First-principles data

Compound; Symmetry; System; Method; Remark; Result
InAs; -; Cd dopant on an In site, μi = μi(pure element) for every species; rev-vdW-DF2 with HSE06 band edges; not checked against measurements; "defect formation energy E^f for a mid-gap Fermi level 0.81 eV; ground-state defect charge for EF − EV = Eg/2 -1 e"
cubic RuAl; Pm-3m; step along [010] on the Al-terminated (100) surface, 1 ML step without reconstruction, from vicinal (501) (w_terrace = 14.9 Å), most stable step-edge termination at mid-range μ in PBEsol, CN_min = 6 (Al), ΔN_Al = +0.5 per period referenced to bulk and terraces, site average over 13-coordinate Ru, neighbour cutoff 3.09 Å; DFT-PBEsol; -; "displacement u⊥ from the bulk lattice site (normal to the vicinal plane, positive outwards) 0.05 angstrom; mean bond-length relaxation (d − d_bulk)/d_bulk -0.7 %; occupied d-band center relative to the Fermi level -2.37 eV"
gaseous MoCl(CO)3; -; name: tricarbonylchloromolybdenum; PBE0-D3(BJ)//ωB97X-D3(BJ); not checked against measurements; "VIE 8.78 eV; IP_ad 8.42 eV; EA_v 3.03 eV; adiabatic electron affinity Eea 3.45 eV; anion vertical electron detachment energy (VEDE) 3.78 eV"
a single Au adatom at a close-packed step of Mo(110); -; -; RPBE; the same calculation in r2SCAN+rVV10 missed its lab check on metal adatoms; adatom adsorption energy at the lower step edge, referenced to the isolated atom (negative if bound) -3.374 eV